crystal, symmetry, functional, volume [Å³ per atom]
trigonal RbCsZn2As2, #164, HSE06 hybrid DFT, 30.1